Calculated properties

[DFT-r2SCAN] BaBe2(BO3)2 (Fddd): isochoric specific heat at 298 K = 0.576 J/(g K)